Calculations on Ag1 Ca1 O4 P1 [Cmcm, no. 63] with AFQMC on cohesion (with the RPA's size correction) yield an E<sub>coh</sub> (AFQMC) of 5.164 eV/atom and a correlation share of E<sub>coh</sub> of 36 %.
Calculations on As1 Te5 [P-3m1, no. 164] with r²SCAN+rVV10 yield a ΔH<sub>f</sub> of 0.1 eV/atom.
Calculations on a (211) slab of Co1 Nb4 Si1 [P4/mcc, no. 124] (nonmagnetic calculation) with r2SCAN yield a work function Φ of 4.3 eV.
Calculations on MnFe3Ga [P21/m] with r2SCAN yield a magnetic moment per atom of 2.2 μB per atom.
Calculations on Ca1 Pd1 Zn1 [Pnma, no. 62] with r2SCAN yield a magnetic moment per atom of 0.0 μB per atom.
Calculations on Al3 As2 Cu1 Se2 [P-4m2, no. 115] with HSE06 yield a calculated bandgap energy of 2.0 eV.
Calculations on a (010) slab of H10 N4 Ni1 O8 S2 [P-1, no. 2] with r²SCAN+rVV10 yield a surface energy of 0.5 J m⁻².
Calculations on K2HfSi3O9 [P63/m] with DD-RSH-CAM with spin-orbit coupling yield a calculated bandgap energy of 9.2 eV.
With r²SCAN+DMFT at 600 K with a fixed double counting, we obtain for Fe3 Ga1 Ni4 [I4/mmm, no. 139] a magnetic-ion contribution to the states at the poorer edge of the DMFT gap (0 if there is no gap or a wide band sets it) of 0.00 %.
Calculations on Ag2 Be1 Sn1 Te4 [I-4, no. 82] with r²SCAN+rVV10 yield a bulk modulus of 49 GPa.
With HSE06, we obtain for Cu1 O6 Sr2 Te1 [I4/mmm, no. 139] a calculated minimum direct band gap of 3.55 eV, a ρ of 6.12 g/cm3 and an E<sub>hull</sub> (compound itself excluded from the hull) of 21 meV atom⁻¹.
With r2SCAN, we obtain for Ce1 Ge5 Ru1 [I4/mcm, no. 140] a magnetic moment per atom of 0.0 μB per atom.
With r²SCAN+U, we obtain for As1 O10 V3 [P-4m2, no. 115] a ρ of 3.60 g/cm3 and an E<sub>hull</sub> (compound itself excluded from the hull) of 19 meV atom⁻¹.
Calculations on Cu1 K2 P1 [Cmcm, no. 63] with r²SCAN+rVV10 yield a ΔH<sub>f</sub> of -0.4 eV/atom.
With G₀W₀@r²SCAN (with r²SCAN's spin-orbit coupling added), we obtain for As2Se2S [C2/m] a calculated minimum direct band gap (G0W0+SOC) of 0.99 eV and a calculated E<sub>g</sub>,dir − E<sub>g</sub> (G0W0+SOC) of 0.00 eV.
Calculations on Mn3Sb [P63/mmc] with r2SCAN yield an atomic volume of 17 Å³/atom.
Calculations on Co2 Hf2 Ni5 [C2/m, no. 12] with r2SCAN yield a ΔH<sub>f</sub> of -0.4 eV/atom.
Calculations on HfZr3C2 [P-3m1] with PBEsol yield a ρ of 7.91 g/cm3, an E<sub>hull</sub> (compound itself excluded from the hull) of 63 meV atom⁻¹ and a DOS at the Fermi level of 0.59 per eV per atom.
Calculations on As1 Na3 S4 [I-43m, no. 217] with AFQMC on cohesion (against r²SCAN) yield an AFQMC correction to E<sub>coh</sub> of 0.10 eV/atom.
Calculations on Al4 C5 Ta2 [R-3m, no. 166] with PBEsol+DMFT at 600 K with a fixed double counting, paramagnetic yield a DMFT bandgap E<sub>g</sub> in the PM phase of 0.0 eV, a DMFT mass renormalization of 1.04, a DMFT electronic specific heat coefficient per formula unit of 4.4 mJ/(mol K²), an instantaneous local moment (DFT+DMFT) of 1.624 Bohr magnetons and a long-time local moment from DMFT of 0.04 Bohr magnetons.
Calculations on Y4Al4O11 [P1] with derived from r²SCAN and from diffusion Monte Carlo on cohesion (with LDA's fixed nodes) yield a volumetric cohesive energy E<sub>coh</sub>/V calculated with diffusion QMC of 0.637 eV/Å³.
With derived from the RPA on a second structure type (on r²SCAN's orbitals), we obtain for B3 BeSe an abs(ΔE<sub>RPA</sub>) relative to the B1 phase of 607 meV atom⁻¹.
With AFQMC on cohesion (with the RPA's size correction), we obtain for MgGa2Te4 [I-4] an E<sub>coh</sub> (AFQMC) of 3.01 eV/atom and a correlation share of E<sub>coh</sub> of 44.9 %.
Calculations on Mg2 O5 Te1 [Cmcm, no. 63] with DD-RSH-CAM with spin-orbit coupling yield a calculated bandgap energy of 6.4 eV.